DFT results

| Compound | Symmetry | System | Functional | Remark | Result |
|---|---|---|---|---|---|
| orthorhombic TiNbGa<sub>2</sub> | Pmmm, orthorhombic | (110) face, d<sub>slab</sub> = 11.4 Å | MACE-MPA-0 (machine-learned potential) | - | γ<sub>surf</sub> 1.52 J/m² |
| monoclinic SnGeS<sub>2</sub>Se<sub>2</sub> | P2<sub>1</sub>/m, monoclinic | - | PBE+D3(BJ) | doubtful | effective mass of electrons 0.36 m_e |
| beta-Ga<sub>2</sub>O<sub>3</sub> | C2/m, monoclinic | (100) face, d<sub>slab</sub> = 11.9 Å | PET-MAD-S 1.6 (machine-learned potential) | - | γ<sub>surf</sub> 0.65 J/m² |
| hexagonal Mn<sub>2</sub>SbBi | P-6m2, hexagonal | (11-20) face, d<sub>slab</sub> = 6.3 Å | PBE | - | magnetic moment per atom 1.80 μB/atom |
| zincblende Si<sub>0.5</sub>Ge<sub>0.5</sub> | F-43m, cubic | Ge<sub>Si</sub><sup>×</sup>, 32-atom simulation cell, Si-rich chemical potentials | MACE-MPA-0 (machine-learned potential) | - | defect formation energy -0.13 eV |
| NbOI2 | C2 | sheet, 2 layers | PBE+D3(BJ) | - | average nearest-neighbor distance 2.347 Å; vertical height h between the lowest and highest atoms 11.93 Å; average layer-to-layer distance 7.331 Å |
| TaReSi4 | C2/m | - | PET-MAD-S 1.6 (machine-learned potential) | - | heat of formation -0.35 eV per atom |
| tetragonal WRuN | P4/nmm, tetragonal | - | r2SCAN | - | unit cell dimension a 2.815 Å; cell length c 8.706 Å; density 14.39 g cm⁻³; average nearest-neighbor distance 2.302 Å; minimum nearest-neighbour distance 2.116 Å |